DFT results

At the vdW-DF-C09 level, Zn2SSe (space group #160) shows a computed minimum vertical band gap of 1.594 eV.